DFT results

crystal, system, theory, remark, energy of the heaped or upright form less the flat-lying form [eV]
a 2-atom Ir cluster on monolayer h-BN, unreacted with the surface, rev-vdW-DF2, the same calculation in r2SCAN+rVV10 missed its lab check, -0.48
"6-atom Cu cluster on hydroxylated monoclinic HfO2(-111), with 2.3 terminal OH and 2.3 bridging OH per nm²", prior to any reaction with the substrate, r2SCAN+rVV10, this method missed its lab check, 0.03
5-atom Pt nucleus on an Ag(111) substrate, prior to any reaction with the substrate, r2SCAN+rVV10, "this method missed its lab check; a larger cell may hold a lower, longer shape; rests on an intact structure that is metastable against reacting with the surface", 0.98
a 4-atom Ir cluster on α-cristobalite SiO2(101) with 2.4 OSiMe3 and 2.4 OH per nm², unreacted with the surface, r2SCAN+rVV10, this method missed its lab check; may include a change of the surface itself; an atom lies within the surface; rests on an intact structure that is metastable against reacting with the surface; the flat form isn't level, 0.36
5-atom Cu nucleus on a Ru(0001) substrate, prior to any reaction with the substrate, PBEsol, the same calculation in r2SCAN+rVV10 missed its lab check, 1.03
adsorbed bismuth cluster of 4 atoms on clean AlN(10-10), prior to any reaction with the substrate, rev-vdW-DF2, the same calculation in r2SCAN+rVV10 missed its lab check, 0.92
Mo_3 adsorbed on O-for-N substituted TiN(111) (the next N layer fully replaced by O), prior to any reaction with the substrate, RPBE, the same calculation in r2SCAN+rVV10 missed its lab check; an idealized termination, 0.07
5-atom iridium nucleus on the surface of monolayer MoS2, prior to any reaction with the substrate, r2SCAN+rVV10, this method missed its lab check; the flat form isn't level, -1.27
a 6-atom Mo cluster on bare MgO(100), unreacted with the surface, r2SCAN+rVV10, this method missed its lab check; the program warned about an electronic state; the flat form isn't level, -1.35
Ti_2 cluster on the clean α-Al2O3(0001) surface, prior to any reaction with the substrate, r2SCAN+rVV10, this method missed its lab check, 2.06
"a 2-atom Sn cluster on bare θ-TaN(0001), ending in Ta", unreacted with the surface, r2SCAN+rVV10, this method missed its lab check; the program warned about an electronic state; the slab's magnetism may be an artefact, 3.03
"Co cluster of 2 atoms on the Si(111) surface, each top Si site bearing a single CH3", prior to any reaction with the substrate, rev-vdW-DF2, the same calculation in r2SCAN+rVV10 missed its lab check; may include a change of the surface itself; an atom lies within the surface; a much lower form may have been missed; the flat form isn't level, 4.53
3-atom nickel nucleus on the surface of monolayer WSe2, prior to any reaction with the substrate, r2SCAN+rVV10, this method missed its lab check; rests on an intact structure that is metastable against reacting with the surface; the flat form isn't level, 0.52
5-atom Cu nucleus on an Ir(111) substrate, prior to any reaction with the substrate, RPBE, the same calculation in r2SCAN+rVV10 missed its lab check, 0.60
a 6-atom Cu cluster on Pt(111), unreacted with the surface, PBEsol, the same calculation in r2SCAN+rVV10 missed its lab check, 0.82
4-atom Cu nucleus on a Ti(0001) substrate, prior to any reaction with the substrate, PBEsol, the same calculation in r2SCAN+rVV10 missed its lab check; the program warned about an electronic state; the slab's magnetism may be an artefact, 1.42